First-principles data

Within mBEEF, Pt2Pd3Si4 [P3m1] is found to have a volume of 16 Å3/atom.
Within HSE06, VRuCoCd [P4mm] is found to have an average DOS within approximately ±0.2 eV of the Fermi level of 0.189 states/eV per atom.
Within LDA, YPd2Zn [Pmma] is found to have a calculated Eg of 0.0 eV.
Ti2Se3 [P2_1/m] was studied in MACE-MPA-0 (machine-learned potential), where its minimum optical phonon frequency ω_min at the Γ point (imaginary modes negative) equals 73.90 cm^-1.
Hf3S5Se [Cm] was studied in rev-vdW-DF2, where its E_f equals -1.7 eV/atom.
Within HSE06, zirconium germanate [P4/nbm] (remark: doubtful) is found to have an orientationally averaged effective hole mass (harmonic average) of 2.069 m0.
RhSeSO8 [Cm] (pressure: 2 GPa) was studied in r2SCAN+D3(BJ), where its reflectance at 589 nm equals 12.62 %, its n at 589 nm equals 2.084, its extinction coefficient k at 589 nm equals 0.171, its n at 193 nm equals 1.572 and its extinction coefficient k at 193 nm equals 0.882.
Within r2SCAN, InCuO [P2_1/m] is found to have an average DOS within approximately ±0.4 eV of the Fermi level of 0.130 states/eV per atom.
Within PBEsol, Ca3NiN3 [Cmcm] is found to have a magnetization M of 0.1 Bohr magnetons per atom.
Within CHGNet 0.3.0 (machine-learned potential), MgFe2TaO6 [R3] (remark: not the ground state; without LO-TO splitting) is found to have a highest Γ-point phonon frequency of 679 cm^-1.
Cu5FCl4 [I4/mmm] was studied in GFN1-xTB (tight binding), where its compression modulus equals 71 GPa.
Zr4NiGa [P4/mcc] (at 6 GPa) was studied in AM05, where its average DOS within approximately ±0.4 eV of the Fermi level equals 1.148 states/eV per atom.
rhombohedral lanthanum gallate [R-3c] was studied in HSE06, where its a-axis lattice constant equals 5.532 Å, its lattice parameter c equals 13.32 Å, its D_calc equals 7.242 g/cm^3, its average nearest-neighbor distance equals 2.063 Å, its distance from oxygen to the closest atom in its first coordination shell equals 1.978 Å and its maximum first-shell bond length around oxygen equals 1.978 Å. Experiment gives it a = 5.579, c = 13.54 Å (high-temperature, LaAlO3 type, high-temperature phase, hexagonal axes). Experiment gives LaGaO3 (perovskite, Pnma) a density of 7.208 g/cm³ (from unit-cell volume).
COSe [R3m] was studied in r2SCAN+D3(BJ), where its minimum optical phonon frequency ω_min at the Γ point (imaginary modes negative) equals 86.67 cm^-1.
RbKBrI [P4/mmm] (-0.8% biaxial strain in the (110) plane) was studied in PBE0@PBE, where its calculated minimum vertical band gap equals 5.918 eV.
Within DSH, H4PbNCl3 [R3] is found to have a calculated Eg of 4.6 eV.
Within r2SCAN, Ru2Ni3Al3Si2 [Amm2] is found to have an a-axis lattice constant of 2.922 Å, a length of lattice vector b of 4.041 Å, a lattice parameter c of 20.28 Å, a D_calc of 7.145 g/cm^3, an average nearest-neighbor distance of 2.444 Å and a distance from aluminum to the closest atom in its first coordination shell of 2.494 Å.
Within r2SCAN+rVV10, Sn2TaSe4Te2 [P3m1] is found to have a D_calc of 6.745 g/cm^3, an average nearest-neighbor distance of 2.777 Å, an a-axis lattice constant of 3.745 Å, a lattice parameter c of 20.06 Å and a mean bond length between the Ta site and its 6 nearest neighbours of 2.812 Å.
WCl6 [R-3] (+6.75% shear strain between [1-100] and [11-20]) was studied in LDA (remark: doubtful), where its electron band mass equals 1.20 m0.
Within vdW-DF, Ca3Cd4In2 [C2/m] is found to have a calculated Eg of 0.0 eV.
Within PBEsol, Mg5ZnSTe5 [P3m1] is found to have an electron band mass of 0.17 m0.
Within r2SCAN, Al6PSb5 [Pmmm] (pressure: 1.5 GPa) is found to have a maximum first-shell bond length around phosphorus of 2.600 Å and a ΔV/V of -2.681 %.
Within r2SCAN+rVV10, ordered PbSe0.8Te0.2 [I4/m] is found to have an E_f of -0.6 eV/atom.
Within HSE06, Co2Cu [I4/mcm] (remark: doubtful: it includes the strain energy of another functional's geometry) is found to have an E_f of 0.4 eV/atom.
Within HSE12s, Sr3MnFeO7 [Cmmm] is found to have an average DOS within approximately ±0.4 eV of the Fermi level of 0.082 states/eV per atom, a spin polarization P close to the Fermi level of 96.13 % and a highest spin moment of any atom of 3.837 μB.
Within LDA, Ba3Mg2Cu2As4 [P-3m1] (remark: doubtful: the gap is so narrow that the bands may be crossed or inverted) is found to have a calculated minimum vertical band gap of 0.333 eV.
wurtzite-stannite copper zinc silicon sulfide was studied in DD-r2SCANH, where its calculated Eg equals 2.8 eV. Experiment gives it an optical gap of 3.25 eV (orthorhombic wurtz-stannite, optical band edge).
Si5C3 [P-4m2] (pressure: 6 GPa) was studied in N12, where its volume equals 11 Å3/atom.
Sc4SbTe3 [P2/c] was studied in r2SCAN (remark: doubtful: it includes the strain energy of another functional's geometry), where its E_f equals -1.3 eV/atom.
Within B1WC, Li2Ba2BiSb [Imma] is found to have a calculated Eg of 0.9 eV.
NaCuIn2Se2Te2 [C2] was studied in r2SCAN, where its E_f equals -0.6 eV/atom.
Within r2SCAN, ordered InAs0.25Sb0.75 [I-42m] is found to have a VRH shear modulus G of 23.66 GPa, a VRH Young's modulus of 60.66 GPa, an elastic stiffness constant C11 of 67.60 GPa, an elastic stiffness constant C12 of 35.85 GPa, an elastic stiffness constant C13 of 35.90 GPa and an elastic stiffness constant C33 of 67.16 GPa.